DFT results

formula & system & theory & remark & result \\
\hline
a-AlN & $\mathrm{Cu_{i}}$, average over sites & HSE06 & this method failed its lab check in oxides; a learned potential made the glass; only 3 of 6 sites gave a value & effective correlation energy U (charge +1) 2.30 eV; effective correlation energy U (charge 0) -0.23 eV \\
a-GeSiSe (atomic ratio Ge:Si:Se = 31:38:31) & - & r2SCAN+rVV10 & a learned potential made the glass & mean Born charge (Ge) 0.64 e; mean Born charge (Se) -1.80 e; mean Born charge (Si) 0.96 e \\
a-In–Ge–O (26.4 at.% In, 11.3 at.% Ge and 62.3 at.% O) & - & r2SCAN+rVV10 & a learned potential made the glass; this method failed its lab check; its conductivities tend to be low & Allen-Feldman thermal conductivity at 300 K 0.712 W/(m K); thermal diffusivity at 300 K 0.290 mm²/s \\
a-GeSbSe (atomic ratio Ge:Sb:Se = 30:37:33) & - & r2SCAN+rVV10 & a learned potential made the glass & harmonic heat capacity (100 K) 0.198 J/(g K); harmonic heat capacity (150 K) 0.230 J/(g K); harmonic heat capacity (200 K) 0.245 J/(g K); harmonic heat capacity (250 K) 0.253 J/(g K); harmonic heat capacity (300 K) 0.258 J/(g K); harmonic heat capacity (400 K) 0.262 J/(g K) \\
a-Hf–Zr–O (31 at.% Hf, 2.3 at.% Zr and 66.7 at.% O) & - & r2SCAN+rVV10 & a learned potential made the glass & Cahill-Pohl minimum thermal conductivity at 300 K 0.92 W/(m K); Cahill-Pohl minimum thermal conductivity at high temperature 1.0 W/(m K); longitudinal speed of sound 4.79 km/s; transverse speed of sound 2.47 km/s \\
amorphous La2Hf2O7 & In on Hf's site, mean over sites, Fermi level at the valence band's top, against tetragonal In and hcp Hf & r2SCAN & the same calculation in HSE06 failed its lab check; a learned potential made the glass & formation energy (charge 0) 7.77 eV; formation energy (charge -1) 8.03 eV; formation energy (charge -2) 12.05 eV; formation energy (charge -3) 15.01 eV \\
a-Si–Ca–O–N (31.1 at.% Si, 8.3 at.% Ca, 41.3 at.% O and 19.4 at.% N) & - & r2SCAN+rVV10 & a learned potential made the glass; this method failed its lab check; its conductivities tend to be low & Allen-Feldman thermal conductivity at 300 K 0.942 W/(m K); thermal diffusivity at 300 K 0.478 mm²/s \\
a-SnGeAsTe (atomic ratio Sn:Ge:As:Te = 5:26:19:50) & - & r2SCAN+rVV10 & a learned potential made the glass; this method failed its lab check; its conductivities tend to be low & Allen-Feldman thermal conductivity at 300 K 0.137 W/(m K); thermal diffusivity at 300 K 0.109 mm²/s \\